Q: What does r2SCAN give for AgSe3 (space group I4/mmm)?
A: The volume per atom is 21.6 A^3/atom.